Simulation summary

Crystal; Space group; Case; Theory; Remark; Surface energy per unit area [J m-2]
SnPd8Sb2 (110); C2/m, no. 12; 7.8 Å thin film; PBEsol; -; 1.43
Al4GaP4As (010); Cm, no. 8; 5.8 Å thin film; WC; doubtful: it includes the strain energy of another functional's geometry; 1.03